Ge (Fd-3m), ordered alloy with Se on 1 of 16 Ge sites, neutral Ge15Se cell of symmetry F-43m, in tension along [111], other stresses relaxed / r2SCAN (remark: on a k-mesh that may miss the band edges) / calculated band gap (from the highest filled to the lowest empty level, so zero if the guest adds carriers, at 0% tensile strain) 0.00 eV / calculated band gap (from the highest filled to the lowest empty level, so zero if the guest adds carriers, at 1% tensile strain) 0.00 eV / calculated band gap (from the highest filled to the lowest empty level, so zero if the guest adds carriers, at 2.5% tensile strain) 0.00 eV / calculated band gap (from the highest filled to the lowest empty level, so zero if the guest adds carriers, at 5% tensile strain) 0.00 eV / calculated band gap (from the highest filled to the lowest empty level, so zero if the guest adds carriers, at 7.5% tensile strain) 0.00 eV / calculated band gap (from the highest filled to the lowest empty level, so zero if the guest adds carriers, at 10% tensile strain) 0.00 eV